First-principles data

Crystal & Symmetry & Case & Functional & Remark & Result \\
\hline
ordered Pt2Al2.5In0.5 & Cm & - & PET-OMat-S (machine-learned potential) & - & formation energy per atom -0.88 eV atom⁻¹ \\
As1 Ga1 In2 P2 & Cm & (010) slab, 10.2 Å film & DFT-LDA & - & ionization potential (IP) 5.12 eV \\
Al5 In1 N8 Sc2 & Pm & neutral missing Al atom (site 2 of 5), 32-atom cell & HSE06 hybrid DFT & doubtful: the run may have ended in a false, metastable or unconverged electronic or spin state & calculated largest spacing between adjacent energy levels near the Fermi level 1.267 eV; calculated occupied-unoccupied gap 1.267 eV; net spin magnetization integrated over the cell 1 μB; maximum spin magnetic moment on a single atom 0.555 μB \\
Nb2GaC (niobium gallium carbide) & R-3m & (11-20) slab, 4.7 Å film & HSE06 hybrid DFT & - & work function 3.59 eV \\
Pd1 Pt1 Sc1 Zn1 & I-4m2 & (100) slab, 4.1 Å film & DFT (PBEsol) & - & DOS near EF (about ±0.2 eV) 0.465 states/eV per atom \\
SrN (strontium mononitride) & C2/m & P on the N site (6-fold site), 1 in 16 & r2SCAN meta-GGA & - & unit cell dimension a 13.58 Å; b 3.841 Å; lattice constant c 6.869 Å; average bond length at the dopant site (6 nearest neighbors) 2.880 Å; change in average atomic volume 3.901 % \\
Bi1 Sb3 Se6 & P21/m & Cl on the Se site (site 4 of 6), 1 in 24 & r2SCAN meta-GGA & - & unit cell dimension a 11.94 Å; b 4.103 Å; lattice constant c 12.57 Å; average nearest-neighbor distance at the doped site 2.877 Å; change in average atomic volume 0.177 % \\
In2 N1 Ni6 & Fm-3m & - & MACE-MPA-0 (machine-learned potential) & - & longitudinal sound velocity vl (polycrystalline) 4.973 km s⁻¹; transverse wave speed cT in a polycrystalline solid 2.468 km s⁻¹; elastic-constant Debye temperature TD 357.6 K \\
Cu1 Ga2 V1 & P4/mmm & neutral C in an interstitial position, 32-atom cell, from the pure elements & PET-MAD-S 1.6 (machine-learned potential) & - & formation energy E_f 1.38 eV \\
Ca1 Co1 Ga4 Ni2 & R-3m & (11-20) slab, 8.0 Å film & HSE06 hybrid DFT & doubtful: it includes the strain energy of another functional's geometry & surface energy γ 1.24 J m⁻² \\
Co3Ni & R-3m & (11-20) surface, 4.9 Å film & HSE03 & - & DOS near EF (about ±0.2 eV) 0.273 states/eV per atom; DOS spin polarization near EF 8.36 %; maximum spin magnetic moment on a single atom 2.206 μB \\
LaTeSe2O & P4/nmm & (100) surface, 6.2 Å film & BEEF-vdW & - & calculated energy band gap 0.00 eV \\